Formula & Space group & Case & Method & Remark & Result & measured \\
\hline
BaPt$_{2}$S$_{3}$ & P4$_{1}$2$_{1}$2 & (100)-oriented surface, Pt termination above S, from the bulk band edges & r2SCAN & - & electron affinity (EA) 3.4 eV & - \\
Ba$_{2}$P$_{2}$S$_{6}$ & P2$_{1}$/c & As$_{\mathrm{S}}$, crystallographic site 4e, x/a = 0.31, y/b = 0.53, z/c = 0.25 & HSE06 & - & (−1/0) defect level above the top of the valence band 1.93 eV; (−1/0) defect level below the bottom of the conduction band 2.37 eV & - \\
Sr2ZnPdO5 & Cmc21 & Pd on Zn's site & DD-RSH-CAM & further charges may be stable & (+1/+2) defect level above the top of the valence band 0.33 eV; (+1/+2) defect level below the bottom of the conduction band 2.61 eV; (0/+1) defect level above the top of the valence band 2.45 eV; (0/+1) defect level below the bottom of the conduction band 0.49 eV & - \\
In7GaP8 & F-43m & interstitial H, in the growth that favours it most & r²SCAN+rVV10 with HSE06 band edges & - & ΔH$_{f}$ (E$_{F}$ = E$_{VBM}$ + E$_{g}$/2) 1.48 eV & - \\
rock-salt CaO & Fm-3m & (110) surface, ending in half a plane of CaO over CaO, from the bulk band edges & r2SCAN & - & electron affinity (EA) 0.2 eV & CaO (Fm-3m): electron affinity = 1 eV \\
rutile GeO2 & P42/mnm & Al on Ge's site next to a vacancy of O & r2SCAN & - & E$_{rel}$ (lowest found at r = 3.35 Å, q = +1, zero at the nearest pair) 0.28 eV; E$_{rel}$ (lowest found at r = 3.45 Å, q = +1, zero at the nearest pair) 0.22 eV; E$_{rel}$ (lowest found at r = 3.93 Å, q = +1, zero at the nearest pair) 0.34 eV; E$_{rel}$ (lowest found at r = 4.33 Å, q = +1, zero at the nearest pair) 0.18 eV; E$_{rel}$ (lowest found at r = 4.41 Å, q = +1, zero at the nearest pair) 0.31 eV & - \\
high-BaSi$_{2}$O$_{5}$ & - & As$_{\mathrm{Si}}$, 8f site at (0.07, 0.11, 0.77) & r²SCAN with HSE06 band edges & further charges may be stable & zero-phonon line for hole capture in charge state -1 3.36 eV; structural relaxation energy after a defect of charge -1 captures a hole 1.60 eV; average phonon energy for hole capture in charge state -1 52 meV; S (Huang–Rhys, lower bound) for h⁺ capture at q = -1 30.7; classical barrier for nonradiative hole capture in charge state -1 0.48 eV; luminescence peak if a centre of charge -1 captures a hole radiatively 1.76 eV & - \\
ordered Hf$_{0.5}$Zr$_{0.5}$O$_{2}$ & Pc & nearest-neighbor W$_{\mathrm{Hf}}$–Mg$_{\mathrm{Hf}}$ pair, compositionally ordered alloy & r2SCAN & the host may rearrange around Mg_Hf–W_Hf(+2) & (+1/+2) defect level above the top of the valence band -0.15 eV & - \\
Zr2Cu & I4/mmm & (001) surface, ending in half a plane of Cu over Zr & r2SCAN & - & work function φ 4.2 eV & - \\
ReTcS$_{4}$ & P$\bar{1}$ & - & r²SCAN+rVV10 & - & monolayer EA 4.76 eV; geometric thickness of one layer (without vdW radii) 3.46 angstrom; monolayer strain on release from the crystal 0.0 %; bulk interlayer spacing 6.11 angstrom; minimum interlayer atom–atom distance 3.50 angstrom & - \\
BiCuOTe & P4/nmm & (101)-oriented surface, Te termination above CuO & r2SCAN & - & work function φ 4.4 eV & - \\
Mo2RuB2 & Pnnm & (010) surface, ending in B over Ru & r2SCAN & - & surface energy σ 2.9 J m⁻² & - \\
AgCuZnSnTe$_{4}$ & I$\bar{4}$ & (001)-oriented surface, AgCu termination above 2 Te & r²SCAN+rVV10 & - & work function φ 4.7 eV & - \\
Ba2Ge2Te5 & Pna21 & (100) surface, ending in 2 Te over Ba, from the bulk band edges & r²SCAN+rVV10 & - & E$_{vac}$ − E$_{VBM}$ 4.4 eV & - \\
Ba4Ti3O10 & Fmm2 & (010) surface, ending in BaO over TiO2, from the bulk band edges & r2SCAN & - & electron affinity (EA) 0.5 eV & - \\
rhombohedral GdOF & - & (0001)-oriented surface, F termination above Gd, from the bulk band edges & r2SCAN & - & electron affinity (EA) 1.8 eV & - \\
α-Si$_{3}$N$_{4}$ & P31c & small electron polaron & r2SCAN & - & energy gain upon self-trapping 0.36 eV; trap level below the conduction band edge 2.12 eV; lattice deformation energy 1.76 eV & - \\
Cu2InGaTe4 & I-4 & (101) surface, ending in Cu over Te and Cu, from the bulk band edges & r²SCAN+rVV10 & - & E$_{vac}$ − E$_{VBM}$ 4.8 eV & - \\
La$_{4}$MgCo & F$\bar{4}$3m & (100)-oriented surface, 2 Mg termination above La and, on the other side, 2 Co termination above 2 La & r2SCAN & - & average surface energy 0.82 J m⁻²; azimuthally averaged mean surface stress (tensile > 0) 0.3 N/m & - \\
AlTaO4 & Pbcn & interstitial Al & r²SCAN with HSE06 band edges & further charges may be stable & number of unpaired electrons in the +3 charge state 0.00; number of unpaired electrons in the +2 charge state 1 & - \\
LaRhAsN & P4/nmm & (001) surface, ending in As over 2 Rh & r2SCAN & - & work function φ 4.5 eV & - \\
YAM (Y$_{4}$Al$_{2}$O$_{9}$) & - & (001)-oriented surface, O termination above O and Y & r2SCAN & - & outward relaxation of surface O atoms relative to the slab center -0.09 angstrom & - \\
GaGeO$_{3}$ & P$\bar{3}$1m & (0001)-oriented surface, Ge termination above 3 O & r2SCAN & - & work function φ 5.4 eV & - \\
Cu$_{2}$ZnIn$_{2}$S$_{5}$ & Cm & Li$_{\mathrm{Zn}}$, Δμ at the growth limit of lowest defect ΔH$_{f}$ & r²SCAN with HSE06 band edges & - & charge-state 0 formation energy (E$_{F}$ at the VB maximum) 0.12 eV; charge-state -1 formation energy (E$_{F}$ at the VB maximum) 0.65 eV & - \\
BiCu2O4 & I41/a & (211) surface, ending in BiO over O, from the bulk band edges & r2SCAN & - & E$_{vac}$ − E$_{VBM}$ 4.8 eV & - \\
ZrVO4 & I41/a & (101) surface, ending in ZrO over O, from the bulk band edges & HSE06 & - & electron affinity (EA) 2.7 eV & - \\
Sc$_{3}$As$_{2}$ & Pnma & (001)-oriented surface, half a plane of As termination above Sc, Sc, As, Sc, Sc, As, Sc, Sc, 2 As, Sc and Sc & r2SCAN & - & direction-averaged surface stress (tensile positive) 0.5 N/m & - \\
Ta$_{2}$Cr$_{2}$C$_{3}$ & C2/m & neutral V$_{\mathrm{C}}$, Wyckoff 4i, x = 0.24, y = 0, z = 0.75, carbon-rich growth & r2SCAN & - & ΔE$_{f}$ without atomic relaxation 1.95 eV; total moment difference (final − initial) 0.2 μ_B & - \\
Ni0.75Pd2.25B & Pnma & random alloy & r2SCAN & - & average volume per atom 12 Å³ per atom & - \\
chalcopyrite ZnGeAs$_{2}$ & I$\bar{4}$2d & (101)-oriented surface, half a plane of As termination above Zn, As and Ge & r2SCAN & - & average surface energy 0.79 J m⁻²; onset of empty surface states below the bulk CB edge 0.21 eV; azimuthally averaged mean surface stress (tensile > 0) 1.9 N/m & - \\
Bi$_{6}$VO$_{12}$ & R$\bar{3}$ & - & r2SCAN & - & total DOS at the Fermi energy calculated with SOC 0.44 per eV per atom & - \\
ordered Hg$_{0.5}$Cd$_{0.5}$Se$_{0.5}$S$_{0.5}$ & R3m & - & r²SCAN+rVV10 & - & distance to the convex hull 37 meV per atom; cohesion energy 2.45 eV per atom; volumetric mass density 6.53 g cm⁻³; spin-orbit-corrected formation energy per atom -0.490 eV per atom & - \\